Computed values

MoSnSe$_{4}$ in Imm2 was studied in rev-vdW-DF2, where its net spin moment equals 0.18 μB per atom.
KUCuS$_{3}$ in Cmcm (+1.5% axial strain along [001] at fixed cross-section) was studied in BEEF-vdW, where its net spin moment equals 0.33 μB per atom.
Within mBEEF, TiTaFeCo in F$\bar{4}$3m is found to have a net spin moment of 0.48 μB per atom.
Within optPBE-vdW, Sr$_{2}$UCu$_{2}$S$_{5}$ in C2/m (under +1.5% shear between [001] and [010]) is found to have a net spin moment of 0.20 μB per atom.
BaMoSe$_{3}$ in P6$_{3}$/mmc (at a pressure of 4 GPa) was studied in r2SCAN meta-GGA, where its net spin moment equals 0.28 μB per atom.
Within r²SCAN+SOC, HoTlSe$_{2}$ in R$\bar{3}$m is found to have a net spin moment of 0.98 μB per atom.
C4H12Cl2CoN20 in P4nc (at 16 GPa) was studied in PBEsol+SOC, where its net spin moment equals 0.03 μB per atom.
PbMoF6 in R-3 was studied in vdW-DF-C09, where its net spin moment equals 0.25 μB per atom.